intermetallic Y2Pt3AuGa4 (P-4m2, #115), neutral point defect V_{Pt} (4-fold site), 30-site supercell, all Δμ = 0 relative to the elemental phases; SevenNet-l3i5 (machine-learned potential); formation energy: 1.5 eV
intermetallic IrCoNi2Al4 (I4mm, #107), (1 0 0) surface, film thickness 10.0 Å; BEEF-vdW; work function: 5.0 eV
intermetallic Y2FeIrGa4 (Amm2, #38); DFT-r2SCAN (remark: not the ground state); formation energy: -0.6 eV/atom
L21 AlTiZr2, point defect Ta_{Zr}, site fraction 1/16; DFT (LDA); density of states within about 0.4 eV of the Fermi level: 1.395 states/eV per atom; spin polarisation near the Fermi level: 0.88 %; largest spin moment on one atom: 0.752 μB
Al2GaPAs2 (Immm, #71), (1 0 0) surface, film thickness 5.4 Å; DFT-HSE06 (remark: doubtful: this k-mesh is coarse for a metal); work function: 4.8 eV
CaCu2P2 (I4/mmm), Cl substituting for P, 1 in 18; DFT (LDA); density of states within about 0.4 eV of the Fermi level: 0.286 states/eV per atom
chromium gallium nitride Cr2GaN (R3m, #160); DFT-PBEsol (remark: without LO-TO splitting); highest zone-center phonon frequency: 565 cm-1
indium aluminum phosphide In6AlP7 (C2, #5), point defect Pb_{In} (site 3 of 3), site fraction 1/12; DFT-r2SCAN; lattice constant a: 13.11 Å; lattice constant b: 5.881 Å; lattice constant c: 9.293 Å; mean distance from the doped site to its 4 nearest neighbours: 2.724 Å; change in volume per atom: 1.671 %
intermetallic CrIr7 (Fm-3m, #225), point defect Au_{Ir} (next to 12 Ir), site fraction 1/28; DFT-r2SCAN; density of states within about 0.4 eV of the Fermi level: 0.761 states/eV per atom; spin polarisation near the Fermi level: 17.28 %; largest spin moment on one atom: 2.721 μB
AcHBrI (R3m, #160), point defect Cl_{Br}, site fraction 1/7; rev-vdW-DF2; calculated widest gap near the Fermi level: 3.659 eV; calculated gap between filled and empty levels: 3.659 eV
intermetallic Ni2CuIn (I-4m2, #119), (1 0 0) surface, film thickness 9.3 Å; DFT (LDA); work function: 4.7 eV
niobium selenide NbSe2 (P63/mmc, #194); HSE06+D3(BJ); density of states within about 0.4 eV of the Fermi level: 0.480 states/eV per atom
Ag3GaAl2 (Pmmn); r2SCAN-L (remark: doubtful: it includes the strain energy of another functional's geometry); formation energy: 0.0 eV/atom
GaLaOSe2 (Pca21, #29), neutral point defect V_{O}, 40 atoms per supercell; evGW0@r2SCAN; calculated gap between filled and empty levels: 1.170 eV
SnO (Pca21), sheet, 1 layer; r2SCAN+rVV10; cleavage energy: 0.4 J/m2
intermetallic Mo5Al (C2/m, #12); HISS; volume: 15 Å³/atom
CaTiIrGa (F-43m); DFT-PBEsol; volume: 16 Å³/atom
HgCd2SSe2 (I-4m2, #119), (1 0 0) surface, film thickness 6.4 Å; PBEsol+D3; electron affinity: 4.2 eV
intermetallic FeZn2Al6 (P31m, #157), point defect Cd_{Zn}, site fraction 1/12; DFT (LDA) (remark: doubtful: it includes the strain energy of another functional's geometry); substitution energy: 0.6 eV
scandium silver telluride ScAgTe2 (P-3m1, #164), (11-20) surface, film thickness 10.4 Å; PET-OMAD-S (machine-learned potential); surface energy: 0.5 J/m2
intermetallic Sr2NiCu (R3m, #160); MACE-MPA-0 (machine-learned potential); bulk modulus: 26 GPa
thallium mercury selenide Tl2Hg3Se4 (C2/c, #15), point defect As_{Se} (site 1 of 2), site fraction 1/16; DFT-r2SCAN; substitution energy: 1.6 eV
palladium gold indium antimonide Pd6Au3In2Sb (Immm, #71); EV93; density of states within about 0.4 eV of the Fermi level: 0.403 states/eV per atom
intermetallic SrNiCu2Ga4 (R-3m, #166); HSE03; calculated band gap: 0.0 eV